At the r2SCAN level, orthorhombic perovskite SrOsO$_3$ shows a logarithmic volume derivative of the magnetic moment of 0.14 and a bulk modulus of elasticity of 200 GPa.

According to r2SCAN, MoAl$_{12}$ (Im$\bar{3}$, no. 204) has a ⟨q$_{Bader}$⟩(Mo) of -3.89 e and a ⟨q$_{Bader}$⟩(Al) of 0.32 e.